First-principles data

Compound; Space group; System; Theory; Remark; Result
PtPdSi2; Pmc2_1; under uniaxial strain of +1.5% in the [010] direction, other dimensions fixed; LAK; -; mean density of states in a window of roughly ±0.2 eV centred on EF 0.241 states/eV per atom
YAlS3; Pm-3m; under 2.5 GPa; LDA; doubtful; mean density of states in a window of roughly ±0.2 eV centred on EF 0.128 states/eV per atom
Ni2SiGe; Pmc21; -; WC; -; mean density of states in a window of roughly ±0.2 eV centred on EF 0.275 states/eV per atom
TaMoS4; P-6m2; +2% equibiaxial strain in (0001), other strain components zero; optB88-vdW; -; mean density of states in a window of roughly ±0.2 eV centred on EF 0.410 states/eV per atom
TaNbGa6; P4/mmm; +3% biaxial strain in the (001) plane; WC; -; mean density of states in a window of roughly ±0.2 eV centred on EF 0.212 states/eV per atom
CaGaN; P4/nmm; -1.6% biaxial strain in the (001) plane; GGA-PBE; -; mean density of states in a window of roughly ±0.2 eV centred on EF 0.145 states/eV per atom
permingeatite (Cu3SbSe4); -; +3% equibiaxial strain in (001), other strain components zero; GGA-PBEsol; -; "mean density of states in a window of roughly ±0.2 eV centred on EF 0.392 states/eV per atom; energy relative to the unstrained structure 16.93 meV per atom; mean biaxial stress (tension positive) 3.866 GPa"
A15 Nb3Sb; -; under uniaxial strain of +1.6% in the [001] direction, other dimensions fixed; GGA-PBE; doubtful; mean density of states in a window of roughly ±0.2 eV centred on EF 0.498 states/eV per atom
Ti2W5; Fmmm; -; GGA-PBEsol; -; mean density of states in a window of roughly ±0.2 eV centred on EF 0.839 states/eV per atom
ordered Sn0.25Ge0.75; R3m; under uniaxial strain of -0.5% in the [11-20] direction; PBE+D3; -; mean density of states in a window of roughly ±0.2 eV centred on EF 0.059 states/eV per atom
ZrMoN2; P4/mmm; on the lattice of ZrHfN2; r²SCAN; -; "mean density of states in a window of roughly ±0.2 eV centred on EF 0.686 states/eV per atom; average vF 4.780 10⁵ m/s"
fcc Sn; -; under uniaxial strain of -1.2% in the [111] direction; PW91; -; "mean density of states in a window of roughly ±0.2 eV centred on EF 0.529 states/eV per atom; average vF 14.91 10⁵ m/s"
Mo3CrCN3; Pm; at 3 GPa; GGA-PBE; -; mean density of states in a window of roughly ±0.2 eV centred on EF 0.551 states/eV per atom
AuCuO2; R-3m; -; AM05; -; "mean density of states in a window of roughly ±0.2 eV centred on EF 0.480 states/eV per atom; average vF 3.323 10⁵ m/s"
NiCu; Cmmm; -; WC; doubtful; mean density of states in a window of roughly ±0.2 eV centred on EF 0.878 states/eV per atom
ordered ZnS0.5Se0.5; R-3m; -; GGA-PBEsol; -; "mean density of states in a window of roughly ±0.2 eV centred on EF 0.180 states/eV per atom; average vF 3.747 10⁵ m/s"
MoFeB; P-62m; lattice fixed to that of NbFeB; MS2; -; "mean density of states in a window of roughly ±0.2 eV centred on EF 0.400 states/eV per atom; spin polarisation near the Fermi level 10.05 %"
AlSb; Pmmn; (100) biaxial strain, ε = -1.6%; GGA-PBE; -; "mean density of states in a window of roughly ±0.2 eV centred on EF 0.482 states/eV per atom; average vF 7.135 10⁵ m/s; energy relative to the unstrained structure 3.620 meV per atom; mean biaxial stress (tension positive) -1.494 GPa"
PbSi3C3Sn; P3m1; -; rev-vdW-DF2; doubtful; mean density of states in a window of roughly ±0.2 eV centred on EF 0.207 states/eV per atom
ZrWN2; R-3m; under 10 GPa; GGA-PBE; -; "mean density of states in a window of roughly ±0.2 eV centred on EF 0.443 states/eV per atom; average vF 6.365 10⁵ m/s"
ZrTaSi4; F222; -; GGA-PBE; -; mean density of states in a window of roughly ±0.2 eV centred on EF 0.219 states/eV per atom
BiVS4; P2/m; under uniaxial strain of -0.75% in the [010] direction; LDA; doubtful: the average over energy may be far from the value at the Fermi level itself, and can even change the other way; mean density of states in a window of roughly ±0.2 eV centred on EF 0.359 states/eV per atom
NbVN2; P3m1; under uniaxial strain of -1% in the [1-100] direction; vdW-DF-cx; doubtful: the average over energy may be far from the value at the Fermi level itself, and can even change the other way; mean density of states in a window of roughly ±0.2 eV centred on EF 0.534 states/eV per atom
Nb2S5; I4/mmm; under 4 GPa; GGA-PBE; -; mean density of states in a window of roughly ±0.2 eV centred on EF 0.404 states/eV per atom